First-principles data

Ti4Co7Ge6 (titanium cobalt germanide) (Im-3m), nickel incorporated on the titanium sublattice (Ni(Ti)), 25% Ni doping; optB88-vdW; electronic density of states near the Fermi level (within about 0.4 eV): 0.642 states/eV per atom
Ba-Ca-Pt-Ga compound BaCaPt2Ga2 (P-3m1), (11-20) facet, 6.6 Å thick film; r2SCAN+D3(BJ); surface energy γ: 1.11 J m-2
CaNiO3 (I4/mcm), (100) surface, 5.0 Å film; vdW-DF2 (remark: doubtful: it includes the strain energy of another functional's geometry); surface energy γ: 0.79 J m-2
Zr2Cu3AgSi4 (C222); r²SCAN; average volume per atom: 14.9 A^3/atom
AgCuCdSiS4 (I-4), gold incorporated on the cadmium sublattice (Au(Cd)), 1 of 4 replaced; MACE-MPA-0+D3(BJ) (machine-learned potential); substitution energy E_sub: 1.46 eV
ZrTe5 (Cmcm), Sn substituting for Zr, 1 in 6; r2SCAN+D3(BJ) (remark: doubtful); substitution energy E_sub: 4.37 eV
La-Cu-Ga compound LaCu4Ga6 (P-6m2), neutral lanthanum on the copper site (La(Cu)) (8-fold site), pure-element reservoirs, 33-atom supercell; PET-OMat-S (machine-learned potential); formation enthalpy: 1.78 eV
Hf-Ta-Ru compound Hf2TaRu (P4/mmm); GGA-PBEsol; electronic density of states near the Fermi level (within about 0.2 eV): 0.871 states/eV per atom; ⟨vF⟩: 4.555 10⁵ m/s; Voigt–Reuss–Hill shear modulus: 78.48 GPa; E_VRH: 204.7 GPa; stiffness matrix element C11: 303.4 GPa; stiffness matrix element C12: 112.8 GPa
Sc3HfSn2C2 (P3m1), neutral Sc vacancy (site 3 of 3), 32-atom cell; r²SCAN; average nearest-neighbor outward relaxation at the defect site: 0.151 angstrom; maximum host-atom displacement: 0.151 angstrom
Ti3Al3Si2C4 (P-3m1), neutral aluminum on the titanium site (Al(Ti)) (6-fold site), pure-element reservoirs, 48-atom supercell; GGA-PBEsol; formation enthalpy: 2.42 eV
In2Al5P3Sb4 (Cm), neutral aluminum on the phosphorus site (Al(P)) (next to 1 Al and 3 In), 42-atom supercell; GGA-PBEsol (remark: doubtful); net μ_spin per cell: 0.123 μ_B; maximum local spin moment: 0.015 μ_B
Pt-Pd-Zn compound Pt9Pd2Zn (P4/mmm), neutral missing platinum atom (v(Pt)) (site 3 of 4), 48-atom supercell; r²SCAN; average nearest-neighbor outward relaxation at the defect site: -0.056 angstrom; maximum host-atom displacement: 0.100 angstrom
MgZn5SSe5 (Pm); r²SCAN; length of lattice vector a: 6.948 angstrom; b lattice parameter: 4.001 angstrom; unit-cell parameter c: 9.812 angstrom
Ba2Au4Sn3Sb (barium gold tin antimonide) (C222), lithium incorporated on the gold sublattice (Li(Au)) (site 1 of 3), 1 of 12 replaced; GGA-PBEsol; substitution energy E_sub: -0.04 eV
UOF4 (R3m), neutral O vacancy, 36-atom cell, from the pure elements; HSE (remark: doubtful: it includes the strain energy of another functional's geometry); formation enthalpy: 0.87 eV
Ta-W compound Ta4W3 (R-3m), zirconium incorporated on the tantalum sublattice (Zr(Ta)) (next to 4 Ta and 4 W), 1 of 16 replaced; TM; electronic density of states near the Fermi level (within about 0.4 eV): 0.869 states/eV per atom
ZrTiFe2Ir2Al2 (P-4m2), neutral iridium on the aluminum site (Ir(Al)) (site 1 of 2), pure-element reservoirs, 32-atom supercell; GGA-PBEsol (remark: doubtful); formation enthalpy: 2.47 eV
Pt-Cu compound PtCu4, (001) thin film, ca. 7 Å thick, outermost copper exchanged for iron; HSE; net magnetization: 1.37 Bohr magnetons per atom
Sr-Pd-Al compound SrPd2Al (R-3m); GGA-PBEsol (remark: without LO-TO splitting); top zone-centre optical mode: 302 cm-1
In7GaTe3Se5 (P3m1), neutral tellurium on the indium site (Te(In)) (site 2 of 7), 48-atom supercell; MS1; net μ_spin per cell: 1 μ_B; maximum local spin moment: 0.289 μ_B
Ta7NbN6 (C2/m); HSEsol; electronic density of states near the Fermi level (within about 0.4 eV): 0.260 states/eV per atom; enthalpy of mixing ΔH_mix from the I4/mmm end members Nb4N3 and Ta4N3: 1.513 meV/atom
yttrium disilicide (P6/mmm), arsenic incorporated on the silicon sublattice (As(Si)), 4.17% As doping; HSE; electronic density of states near the Fermi level (within about 0.4 eV): 0.426 states/eV per atom
Hf2ZrRhAu2Al3 (Amm2), neutral hafnium on the gold site (Hf(Au)), 36-atom supercell; r²SCAN; electronic density of states near the Fermi level (within about 0.4 eV): 0.525 states/eV per atom
Co-Pt-Cu compound Co5Pt6Cu (Cmmm); GGA-PBEsol; E_f: -0.07 eV atom⁻¹